Calculations on orthorhombic YTaNi<sub>2</sub>Sn<sub>2</sub> in Pmn2<sub>1</sub>, #31 with HSE06 yield a calculated smallest direct band-gap energy E<sub>g</sub>,dir of 0.55 eV, a bandgap calculated with spin–orbit coupling (SOC) of 0.39 eV and a calculated spin-orbit-corrected direct band-gap energy of 0.53 eV.